Computed values

| crystal | space group | functional | electronic DOS in a window of about ±0.4 eV centered on the Fermi energy [states/eV per atom] |
|---|---|---|---|
| L12 TaCo3 | Pm-3m | r2SCAN+rVV10+SOC | 0.794 |